{"compound": "Sn2NbS2", "space_group": "R3m", "system": "wavelength: 633, thickness: 10", "method": "r2SCAN meta-GGA", "reflectance at 633 nm [%]": 62, "plasmonic quality −ε1/ε2 at 633 nm": 0.40, "lightness L*": 82, "redness a*": -4, "yellowness b*": 7, "chroma C*": 8}
{"compound": "HfTi2S6", "space_group": "P2_1/m", "method": "HSE06 hybrid DFT", "computed band gap [eV]": 1.0}
{"compound": "TlCuSe2", "space_group": "P-4m2", "method": "HSE06 with spin-orbit coupling", "band gap by HSE06 with spin-orbit coupling [eV]": 0.00, "topological band gap by HSE06 [eV]": 0.00}
{"compound": "PbPd(CN)4", "space_group": "P2/c", "method": "r2SCAN+rVV10", "lowest optical vibration at Γ [cm⁻¹]": 27, "highest vibration at Γ, with the longitudinal shift [cm⁻¹]": 2226}
{"compound": "LiCo2CrO4", "space_group": "Cmmm", "method": "r2SCAN+U", "computed least direct gap [eV]": 3.16}
{"compound": "CaNi2Ge2", "space_group": "P-3m1", "method": "r2SCAN meta-GGA", "formation energy [eV per atom]": -0.4}
{"compound": "MgPdTe", "space_group": "F-43m", "method": "r2SCAN+rVV10", "net magnetic moment [μB per atom]": 0.0}
{"compound": "RbKWO4", "space_group": "C2/m", "method": "r2SCAN meta-GGA", "static dielectric constant": 7}
{"compound": "CsTaF6", "space_group": "R-3", "method": "r2SCAN, of the electrons alone, at long wavelengths", "refractive index": 1.462, "birefringence": 0.019}
{"compound": "NaBe4P3", "space_group": "Cmcm", "method": "r2SCAN+rVV10", "density [g/cm³]": 2.30, "energy above competing phases [meV/atom]": -23, "cohesive energy [eV/atom]": 3.86}
{"compound": "AcGe3", "space_group": "P6_3/mmc", "method": "phonons alone in r2SCAN, at 300 K", "mean free path of electrons at 300 K in r2SCAN [nm]": 4.3}
{"compound": "ZnMoO2Br4", "space_group": "C2", "method": "r2SCAN+D4, averaged at 300 K", "mean hole mass [mₑ]": 1.87}
{"compound": "CsPdTe2", "space_group": "Cmce", "system": "temperature: 300", "method": "r2SCAN+rVV10", "lattice thermal conductivity in its best direction at 300 K by the Boltzmann equation in r2SCAN [W/(m K)]": 0.42, "mean lattice thermal conductivity with one isotope of each element at 300 K by the Boltzmann equation in r2SCAN [W/(m K)]": 0.35, "share of the heat-carrying phonons' scattering that is by four-phonon collisions at 300 K by the Boltzmann equation in r2SCAN [%]": 13, "free path beyond which half of the heat is carried at 300 K by the Boltzmann equation in r2SCAN [nm]": 10.3, "lattice thermal conductivity along a at 300 K by the Boltzmann equation in r2SCAN [W/(m K)]": 0.23, "lattice thermal conductivity along b at 300 K by the Boltzmann equation in r2SCAN [W/(m K)]": 0.40}
{"compound": "Li4ZnO3", "space_group": "I-4m2", "method": "HSE06 hybrid DFT", "computed least direct gap [eV]": 4.90}
{"compound": "double perovskite Cs2NaInCl6", "method": "r2SCAN+rVV10", "density [g/cm³]": 3.57, "energy above competing phases [meV/atom]": -21, "cohesive energy [eV/atom]": 3.37}
{"compound": "hexagonal BaBr2", "space_group": "P-62m", "method": "at 0 K, r2SCAN+rVV10", "largest clamped Pockels coefficient r [pm/V]": 0.41, "clamped n³r in the best direction [pm/V]": 2.7, "largest clamped n³r over the permittivity along the field [pm/V]": 0.29}
{"compound": "SrBeSi", "space_group": "P63/mmc", "method": "HSE06 hybrid DFT", "computed band gap [eV]": 0.0}
{"compound": "Sc2MgRu", "space_group": "P4/mmm", "method": "r2SCAN meta-GGA", "resistivity at 300 K [μΩ cm]": 15}
{"compound": "MgIBr", "space_group": "R3m", "method": "derived from HSE06 and from r2SCAN's bands with HSE06's correction to the gap (with spin-orbit coupling)", "computed band gap with spin-orbit coupling [eV]": 3.88}
{"compound": "BiGaO3", "space_group": "Cm", "method": "HSE06 hybrid DFT", "computed band gap [eV]": 3.3}
{"compound": "CsNbWO6", "space_group": "Cc", "method": "r2SCAN meta-GGA", "net magnetic moment [μB per atom]": 0.0}
{"compound": "C15 CaPd2", "method": "r2SCAN meta-GGA", "volume [Å³ per atom]": 19}
{"compound": "Li2GeS3", "space_group": "C2/m", "method": "r2SCAN meta-GGA", "net magnetic moment [μB per atom]": 0.0}
{"compound": "YTh2O", "space_group": "P-3m1", "method": "r2SCAN meta-GGA", "formation energy [eV per atom]": -1.5}